When the gas-phase dissociative electron attachment e⁻ + AlH2(NHMe) → AlH(NHMe) + H⁻ is calculated with r²SCAN-D4//ωB97X-D3(BJ) (remark: not checked against measurements), the thermochemical threshold energy at 0 K is 2.78 eV.
We ran harmonic transition-state theory on optB88-vdW//rev-vdW-DF2 on the bond scission of adsorbed Mo(CH2CHCHCH2) that gives Mo(CH2CHCCH2)* and H* on molybdenum (110) (remark: the same calculation in rev-vdW-DF2 missed its lab check on barriers) and found that its log10 of the forward rate constant in s⁻¹ (200 °C) is 5.1, its log10 of the forward rate constant in s⁻¹ (300 °C) is 6.7 and its log10 of the forward rate constant in s⁻¹ (400 °C) is 7.7.
We ran HSE06+rVV10 on r²SCAN+rVV10 geometries on Sb single atom + V_Se(top) in free-standing GaSe monolayer (deposited from above, final relaxed position, 63 atoms in the periodic sheet) and found that its highest filled level relative to the vacuum (on the atom's side) is -6.14 eV and its lowest empty level relative to the vacuum (on the atom's side) is -5.16 eV.
We ran HSE06//r²SCAN+rVV10 on the reaction H(surface) + 1/2 Br2(g) → Br(surface) + 1/2 H2(g) on Si(100)-(2×1), with one H on each dimer atom, after replacing 1.7 H per nm² by Br (1.18 nm² cell) (remark: r2SCAN+rVV10 missed its lab check on metals) and found that its mean reaction energy (from zero up to this coverage) is -1.26 eV.
When a Si atom (bonded to 3 O at 1.63 to 1.65 Å and 1 Si at 2.41 Å; 1.3 Å from the defect's centre; 2.7 Å into the amorphous SiO2 from the Si/SiO2 interface at the channel's upper face) at an O vacancy (charge 0; 2.7 Å into the amorphous SiO2 from the SiO2/HfO2 interface nearest the channel's upper face) in a stack of HfO2/SiO2 on Si(001) is calculated with HSE06 hybrid DFT (remark: one small model of the interface), the intrinsic-atomic-orbital (IAO) charge of Si (ground state) is 1.39 e.
We ran harmonic transition-state theory on r²SCAN+rVV10//rev-vdW-DF2 on CHNH2* dissociation to NH2* + CH* on RuAl(100)-Al (remark: the same calculation in rev-vdW-DF2 missed its lab check on barriers) and found that its log10 of the forward rate constant in s⁻¹ (200 °C) is 6.8, its log10 of the forward rate constant in s⁻¹ (300 °C) is 8.0, its log10 of the forward rate constant in s⁻¹ (400 °C) is 8.8 and its log10 of the backward rate constant in s⁻¹ (300 °C, per site at unit coverages) is 0.7.
When Ta at an interstitial site (Ta_{i}) in 3C-SiC (F-43m) (chemical potentials referenced to the elemental phases) is calculated with HSE06 hybrid DFT (remark: a lower state may be missing; a hybrid suits this metal reservoir poorly; not checked against measurements), the formation energy with Fermi level in mid gap is 9.51 eV, the most stable charge with Fermi level in mid gap is 2 e, the formation energy with Fermi level at valence band top (charge +4) is 5.68 eV, the formation energy with Fermi level at valence band top (charge +3) is 6.21 eV, the formation energy with Fermi level at valence band top (charge +2) is 7.29 eV and the formation energy with Fermi level at valence band top (charge +1) is 8.89 eV.
When Hf0.5Zr0.5O2 in the polar orthorhombic Pca2_1 structure with Sc replacing 6.25% of the cations and O vacancies on 1.56% (compensating) and 1.56% (uncompensated) of the O sites (at zero stress, single quasirandom Hf15Zr15Sc2O62 supercell without domain walls, tensor axes: 1 long axis, 3 along P (P = 0 in fluorite)) is calculated with r²SCAN+rVV10 (remark: not checked against measurements), the elastic constant C11 is 371 GPa, the elastic constant C22 is 385 GPa, the elastic constant C33 is 378 GPa, the elastic constant C23 is 128 GPa, the elastic constant C13 is 114 GPa and the elastic constant C12 is 148 GPa.
When an O atom (neighbours Zn at 1.91 Å (which has 3 O), Zn at 2.06 Å (5 O), Zn at 2.13 Å (5 O), In at 2.16 Å (5 O)) in a-In-Zn-O (cation ratio In:Zn = 1:3) (melt-quench model no. 4, without defects, 1 eV smearing, energy calibration from the experimental ZnO peak position) is calculated with r²SCAN with a full core hole (remark: such values missed their lab check; a learned potential made the glass), the onset of the O K-edge absorption (where the cross-section reaches 0.25 Mb) is 531.86 eV, the centroid of the O K-edge absorption (over 528 to 548 eV) is 538.26 eV, the peak energy of the O K-edge absorption (1st of 4 peaks) is 533.1 eV, the peak energy of the O K-edge absorption (2nd of 4 peaks) is 535.5 eV, the peak energy of the O K-edge absorption (3rd of 4 peaks) is 537.6 eV and the peak energy of the O K-edge absorption (4th of 4 peaks) is 543.6 eV.
We ran r²SCAN+rVV10//rev-vdW-DF2 on SiIN(CH3)2(ads) → SiN(CH3)2(ads) + I(ads) on C54-TiSi2(131) (Si/Ti termination, a < b < c) (remark: the same calculation in rev-vdW-DF2 missed its lab check; a bond is so stretched that an adsorbate may be little more than its pieces; the barrier may be far too high, as the path may not begin at the reactant's lowest pose; the path may not begin at the reactant's pose; the saddle is mainly another motion than the bond's breaking) and found that its activation barrier from the adsorbed reactant is 1.42 eV.
We ran HSE06 hybrid DFT on nitrogen substituting for oxygen in amorphous indium zinc oxide with In:Zn = 1:1 (on a fourfold-coordinated O site with In neighbors at 2.08, 2.09, 2.26 and 2.33 Å in the defect-free host) (remark: a learned potential made the glass; not checked against measurements, and a related check on crystals missed; a single hole may be bound too weakly; one site in one model) and found that its transition level below conduction band (+1/0) is 0.64 eV and its transition level above valence band (+1/0) is 1.29 eV.
When a freestanding (101)-oriented Hf0.5Zr0.5O2 thin film 6 cation layers thick, cut from the ferroelectric orthorhombic Pca2_1 phase (1 O²⁻ per 74 Å² in excess on the positive surface with an equal deficit on the negative surface, 1×2 cell, Hf and Zr occupying alternate planes, polar along c) is calculated with one-shot HSE06 on r²SCAN+rVV10 orbitals and geometries (remark: this method missed its lab check; the k-mesh can miss a band edge), the ionisation energy (from the bulk band edge, polarization's positive face) is 7.86 eV and the ionisation energy (from the bulk band edge, polarization's negative face) is 7.27 eV.